Simulation summary

With r2SCAN+rVV10, we obtain for the etch step *PH + HBr(g) → Br (on 1 Ga) + *PH-H (HBr splitting its H-Br bond; once the site has reacted with 1 HBr) on pristine GaP(110) surface (surface unit cell of 1.25 nm²) a d(P–H) of the new bond in the product of 1.41 Å.